Simulation summary

## Rb₅Cs₃O₄ [R3m, #160]
RPBE results
remark: doubtful: it includes the strain energy of another functional's geometry
total energy with respect to the Cm configuration with 58% unlike-atom pairs: 0.352 meV per atom